Calculated properties

When a perovskite cell of 8 BaZrO3 units with 1 of its barium atoms replaced by magnesium (stress-free, space group Amm2, pseudocubic axes a ≤ b ≤ c, single domain at 0 K and fixed strain) is calculated with PBEsol (remark: the same calculation in r2SCAN+rVV10 missed its lab check; the cell is polar, so this may be a frozen ferroelectric's response), the minimum eigenvalue of the total (electronic + ionic) dielectric tensor is 33.2, the median eigenvalue of the static permittivity tensor ε_s is 38.4 and the max. principal static k-value is 39.8. We ran RPBE on r2SCAN geometries on interstitial Mg (Mg_i) diffusion in TiSi2 (space group Cmcm, No. 63) (lattice constants a < c < b) (remark: not checked against measurements) and found that its migration energy along [100] is 1.17 eV, its migration barrier within the (010) plane is 1.25 eV, its migration barrier in all three dimensions is 1.72 eV and its dissolution energy of Mg at the rate-limiting saddle point (reference: bulk magnesium) is 5.80 eV. We ran rev-vdW-DF2 on Al(CH3)3 adsorbed on Al/Ni-terminated NiAl(110) precovered with 2.4 dmap per nm² (1.64 nm² cell, dmap: 1-dimethylamino-2-propoxide) (remark: this method missed its lab check on clean surfaces; the layer has a lower arrangement that the search missed) and found that its E_ads (negative if bound) is -0.39 eV. We ran r2SCAN on an In atom (bonded to 5 O at 2.00 to 2.25 Å) in non-crystalline In-Ga oxide of metal composition In:Ga = 3:1 (pristine structure from quench run 5) (remark: such values missed their lab check, which had only other elements; a learned potential made the glass) and found that its ¹¹⁵In quadrupole coupling C_Q (eQV_zz/h) is 322 MHz and its EFG asymmetry parameter η is 0.83. When K on Nb's site in ferroelectric LiNbO3 (space group R3c) is calculated with HSE06, the shortest K–O separation, defect charge -2 is 2.35 Å, the magnitude of the K displacement from its lattice site for defect charge -2 is 0.41 Å, the shortest K–O separation, defect charge -4 is 2.31 Å and the magnitude of the K displacement from its lattice site for defect charge -4 is 0.14 Å. We ran r2SCAN on a Zn atom (bonded to 4 O; 2.88 Å from the defect) at interstitial H (charge -1; as H on metal; nearest metals Zn at 1.6 Å, In at 1.8 Å, Zn at 2.4 Å, Zn at 2.9 Å and Zn at 3.1 Å) in non-crystalline In-Zn oxide of metal composition In:Zn = 1:2 (remark: such values missed their lab check; a learned potential made the glass; usually not the lowest form at this charge) and found that its QCC C_Q for Zn-67 is 25.3 MHz and its EFG asymmetry parameter η is 0.77. We ran r2SCAN on r2SCAN+rVV10 geometries on the reaction Si-O + NH3 → Si-NH2 + H-O of one molecule with one Si-O bond in densified form of amorphous SiO2 (single typical site: bond length 1.62 Å, Si under attack with 4 O neighbors, departing O with 2 Si neighbors and a bond angle of 125°) (remark: barely checked against measurements; the glass is a bond-switching model; other bonds change too; probably about 0.2 eV too low, to judge by coupled cluster on molecules; includes the molecule's move from another atom, where it may react more easily; a higher saddle may lie on the way) and found that its transition-state energy above the molecule's lowest state beside the bond is 1.55 eV. We ran harmonic transition-state theory on rev-vdW-DF2 on the reaction Al(CH3)2ClF* → Al(CH3)ClF* + CH3* on Al-terminated D023-ZrAl3(110) (remark: this method missed its lab check on barriers) and found that its base-10 logarithm of the forward reaction rate constant in s⁻¹ at 200 °C is 2.2, its base-10 logarithm of the forward reaction rate constant in s⁻¹ at 300 °C is 3.8, its base-10 logarithm of the forward reaction rate constant in s⁻¹ at 400 °C is 5.0 and its log10(k_rev/s⁻¹) at 300 °C, per site at unit coverages is 1.9. We ran BEEF-vdW on rev-vdW-DF2 geometries on an ordered monolayer of the thiol C6HF5S (R-SH → RS* + H*, R = pentafluorophenyl, H* on a surface anion) on uncoated rutile-phase SnO2(110) (2.33 molecules/nm², 1 per cell) (remark: this kind of calculation missed its lab check; sensitive to the slab's thickness; such changes were mostly too negative) and found that its coating-induced vacuum level shift without band bending is -0.29 eV. When the recoil ejection of MoF from the surface of pristine Mo(110) after an uptake of 7.2 F atoms nm⁻² (recoil of 9.206 eV along the outward normal given to the entire MoF group with the ligands it shares with neighbours, 10 Mo–Mo, 1 Mo–F and 2 F–Mo surface bonds, Mo 1.40 Å beneath the top atom, cell area 0.84 nm², 0 K, one trajectory) is calculated with r2SCAN molecular dynamics, the magnetic moment enclosed by the atom-centred spheres of the MoF at a simulation time of 158.82 fs is 3.87 μB, the magnetic moment enclosed by the atom-centred spheres of the MoF at a simulation time of 211.13 fs is 3.98 μB and the magnetic moment enclosed by the atom-centred spheres of the MoF at a simulation time of 279.78 fs is 3.94 μB. When the etch step *Ga + *OH + HBr(g) → *Ga-Br + H2O(g) (HBr turning OH into H2O) on GaN(0001) with OH (θ = 0.75) and H2O (θ = 0.25) coadsorbed on separate surface Ga atoms (1.05 nm² surface cell) is calculated with RPBE//r2SCAN+rVV10 (remark: not checked against measurements; a higher saddle may lie on the way; other bonds change too; the polar slab has an unscreened field; the saddle covers only a later part of the step; the saddle may be that of another motion; the surface is metastable, as it has a lower form), the E_TS − E_IS is 0.38 eV and the saddle-point energy relative to the separated reactants is 0.11 eV. We ran DD-PBE0 on HSE06 geometries on a Li–F defect pair (Li_Zn–F_i) in InGaZnO4 (space group P2/m, No. 10) (Ga and Zn ordered in rows, charge -1, spin 1/2, about C1 symmetry, nucleus: In with 6 O at 2.14 to 2.23 Å, 5.04 Å from the atom with the most spin) and found that its N↑ − N↓ in the atom's Voronoi cell is 0.000 electrons. When the gas-phase protolysis MnCp2 + CH3C(O)OH → Mn(CH3C(O)O)Cp + CpH is calculated with ωB97M-V//ωB97X-D3(BJ) (remark: this method missed its lab check on activation energies; a ground state's spin is unsure), the activation enthalpy at 298 K (from separated reactants, sextet path) is -1.2 kJ/mol. We ran DD-PBE0 on HSE06 geometries on a substitutional Ru impurity at the Ti site (Ru_Ti) in antiferrodistortive SrTiO3 (charge 0, spin 1, about C1 symmetry, nucleus: Sr with 12 O at 2.65 to 2.87 Å, 3.39 Å from the atom with the most spin) (remark: some of the distortion may be the host's own; the sign means little, as η is near 1) and found that its electric quadrupole coupling constant of strontium-87 is 2.84 MHz. We ran DD-r2SCAN on the Se–vacancy pair (Se_Si–V_Si) in diamond cubic Si (space group Fd-3m, No. 227) (energetically preferred configuration in each charge state) and found that its lowest of the three principal elastic dipole components, charge +1, Fermi level pinned to the VBM (positive = lattice dilation) is -19.4 eV, its median eigenvalue of P_ij for q = +1 and E_F = E_v (positive = lattice expansion) is -3.1 eV and its P_1 in the +1 charge state for E_F = E_v (elastic dipole principal values ordered P_1 ≥ P_2 ≥ P_3, positive for dilatation of the crystal) is 3.5 eV. When an O vacancy with added NH near the interface of amorphous Al2O3 on monolayer MoS2 (1.5 Å into the amorphous Al2O3 from interface 1) is calculated with r2SCAN+rVV10 (remark: one site in one model; one charge is only metastable; the glass itself may hold the carrier; the same calculation in HSE06 missed its lab check), the CTL (+1/0) referenced to the VBM of single-layer MoS2 is -0.12 eV. When interstitial B (B_i) diffusion in Mo3Al (space group Pm-3n, No. 223) (at the highest-energy saddle point for 3D diffusion, B coordinated by 3 Mo and 2 Al) is calculated with r2SCAN, the closest B-Mo contact is 1.97 Å, the closest B-Al contact is 2.18 Å, the d(B–nearest ideal Mo site) is 1.52 Å and the boron hopping distance is 1.25 Å. When a shorted capacitor of polar (Pca21) Hf0.5Zr0.5O2 (001) between SrO-ended SrVO3(001) electrodes (8 cation planes thick, ordered alloy, cubic perovskite SrVO3 strained to fit the film, abrupt single-domain model, polarization counted from cubic fluorite) is calculated with LDA on r2SCAN+rVV10 geometries (remark: the same calculation in r2SCAN+rVV10 missed its lab check; the electrode is strained by up to 6.8%; sensitive to spin; includes any change in the interface's bonding), the change in electron Schottky barrier height on polarization reversal (P away from minus toward the electrode) is -0.72 eV. When 2H-WS2 (P63/mmc) doped on the S site to F/(F + S) = 6.25% (2.3×10²¹ cm⁻³) (bulk layered crystal, periodic array of neutral dopants, at the undoped r2SCAN+rVV10 lattice, site symmetry m) is calculated with r2SCAN+rVV10 (remark: not checked against measurements; another form is close in energy, and other methods may prefer it), the average first-shell distance around fluorine is 2.348 Å, the smallest interatomic separation between F and its nearest neighbors (NN) is 2.164 Å, the longest first-neighbour distance around the fluorine atom is 2.716 Å, the F off-centering distance is 0.39 Å, the M_tot per dopant is 1 μB and the mean undoped-host bond length at the substitution site is 2.409 Å. We ran r2SCAN+rVV10 on one Kr atom in HfAl2O5 (amorphous) (at one cell's bottleneck, in a ring of 1 Al, 4 Hf and 5 O atoms, centred 1.61 Å from the nearest atom of the undisturbed glass, closest contact Kr to Al 2.43 Å, at the transition state) (remark: a learned potential made the glass; bonds of the glass change; a lower path may be missing) and found that its Kr Bader charge is 0.00 e, its max. glass-atom displacement is 1.12 Å, its glass-network distortion energy ΔE_dist is 4.77 eV and its deformation energy E_def remaining after guest removal is 0.18 eV. When an α-In2Se3-type monolayer of AlGaTe3 (Te-Al-Te-Ga-Te from the bottom) (relaxed from a polar start, fourfold metal below and sixfold above) is calculated with PBEsol (remark: not checked against measurements; the polar form is unstable; another form is lower than the polar one), the lattice parameter is 4.075 Å. We ran PBEsol ΔSCF on r2SCAN+rVV10 geometries on a surface O atom (bonded to H and 3 In; 0.1 Å above the adsorbate-free surface's top heavy atom) beside reacted H2O2 (split into HO2 (on In) and H (on O)) on bare (111) surface of cubic bixbyite In2O3 (adsorbed at a surface density of 0.56 × 10¹⁴ per cm²) (remark: other products may be lower) and found that its O 1s BE (vs. E_vac of the adsorbate-free surface, one-point calibration to experiment) is 537.14 eV and its O 1s core-level shift with respect to the substrate line is 2.04 eV. We ran ωB97M-V//r2SCAN+rVV10 on the reaction Zr* + 4 F* + 4 CH4(g) → Zr vacancy + Zr(CH3)4(g) + 4 HF(g) at a top Zr atom (originally bonded to 6 F) on a-ZrF4 (1.39 nm² surface cell) (remark: r2SCAN+rVV10 missed its lab check on which materials etch; one site of one small amorphous model) and found that its overall reaction energy, normalised to the number of atoms removed is 12.81 eV. We ran HSE06 on a Zn–H defect pair (Zn_Ga–H_i) in 3C-GaP (charge -1, spin 1/2, about Cs symmetry, nucleus: P with 1 H at 1.51 Å, 3 Ga at 2.34 to 2.58 Å and 1 Zn at 2.42 Å, 2.58 Å from the atom with the most spin) (remark: this charge is never the stable one; the isotropic part lacks core polarization) and found that its eigenvalue of A(³¹P) closest to zero is 319 MHz, its middle principal phosphorus-31 HFC value by magnitude is 383 MHz and its strongest principal phosphorus-31 hyperfine coupling is 397 MHz. We ran LAK on r2SCAN geometries on ZnSe:Ga (F-43m, N_Ga = 3.4×10²⁰ cm⁻³, 1.56% of Zn sites) (periodic dopants in charge state q = 0, undoped lattice parameters from r2SCAN, w/o SOC) (remark: not checked against measurements; its carriers are neither clearly free nor bound; the conduction band edge is ill-defined) and found that its energy change from undoped to doped crystal for the lowest majority-spin sublevel of the conduction band minimum is -0.164 eV, its fraction of the majority-spin conduction-band-edge spectral weight in the lowest of its split levels is 76 %, its doping-induced conduction band edge shift ΔE_c for the second split level from the bottom (majority spin) is 0.347 eV and its w_2 of the split conduction band minimum (majority spin) is 24 %. We ran LAK on r2SCAN geometries on an In atom (bonded to 6 O; 3.60 Å from the defect) at interstitial H (charge -1; as H on metal; nearest metals In at 1.8 Å, In at 1.9 Å, In at 2.1 Å, Zn at 3.1 Å and In at 3.4 Å) in non-crystalline In-Zn oxide of metal composition In:Zn = 5:1 (remark: such values missed their lab check, which had only other elements; a learned potential made the glass; the structure isn't a minimum in HSE06; usually not the lowest form at this charge) and found that its ¹¹⁵In quadrupole coupling C_Q (eQV_zz/h) is 86 MHz. When an In atom (bonded to 6 O; 3.56 Å from the defect) at an O vacancy (charge +2; the missing O was bonded to 2 In and 2 Zn; nearest metals In at 2.4 Å, In at 2.5 Å, Zn at 2.5 Å, Zn at 2.9 Å and Zn at 2.9 Å) in non-crystalline In-Zn oxide of metal composition In:Zn = 1:3 is calculated with LAK on r2SCAN geometries (remark: such values missed their lab check, which had only other elements; a learned potential made the glass), the ¹¹⁵In quadrupole coupling C_Q (eQV_zz/h) is -286 MHz. When Ga on C's site in W2C (space group P-31m) (the lowest of the inequivalent sites) is calculated with r2SCAN (remark: not checked against measurements), the solution energy of Ga relative to bulk Ga and diamond is 4.68 eV. We ran harmonic transition-state theory on r2SCAN+rVV10//rev-vdW-DF2 on the reaction Ir(MeCp)(cod)* → Ir(cod)* + (MeCp)* on Ir(100) (cod: 1,5-cyclooctadiene) (remark: the same calculation in rev-vdW-DF2 missed its lab check on barriers; the path may rise further; only an estimate, as no saddle converged) and found that its base-10 logarithm of the forward reaction rate constant in s⁻¹ at 200 °C is 11.9, its base-10 logarithm of the forward reaction rate constant in s⁻¹ at 300 °C is 12.0, its base-10 logarithm of the forward reaction rate constant in s⁻¹ at 400 °C is 12.1, its log10(k_rev/s⁻¹) at 300 °C, per site at unit coverages is -26.1 and its log10 of the reactive sticking coefficient at 300 °C is 0.0. When Li on Mg's site next to N on O's site in MgO (space group Fm-3m) (charge 0, spin 1, about C2v symmetry, nucleus: Mg with 5 O at 2.03 to 2.12 Å and 1 N at 2.19 Å, 2.19 Å from the atom with the most spin, mean of 4 alike) is calculated with HSE06, the N↑ − N↓ in the atom's Voronoi cell is 0.007 electrons, the atomic s spin population ρ_s (PAW sphere) is -0.001 electrons and the d contribution to the site's PAW-sphere spin magnetisation is 0.002 electrons. We ran transition-state theory with Eckart tunneling on CCSD(T)//ωB97X-D3(BJ) on RuHF4 + SiH4 → RuH2F3 + SiH3F (gas-phase ligand exchange) (remark: not checked against measurements; needs a change of spin, so may be far slower; its basis overbinds saddles with such heavy atoms, so the barrier is probably too low) and found that its log₁₀ k_∞(100 °C) on the quartet PES (k_∞ in cm³ molecule⁻¹ s⁻¹) is -20.0, its log₁₀ k_∞(200 °C) on the quartet PES (k_∞ in cm³ molecule⁻¹ s⁻¹) is -18.5, its log₁₀ k_∞(300 °C) on the quartet PES (k_∞ in cm³ molecule⁻¹ s⁻¹) is -17.5 and its log₁₀ k_∞(400 °C) on the quartet PES (k_∞ in cm³ molecule⁻¹ s⁻¹) is -16.7. When a C interstitial defect (C_i) in Ru2Al3 (space group I4/mmm, No. 139) (lowest-energy site, C coordinated by 2 Al and 4 Ru, C referenced to diamond) is calculated with RPBE on rescaled r2SCAN geometries (remark: not checked against measurements), the solution energy without ZPE correction is 1.64 eV.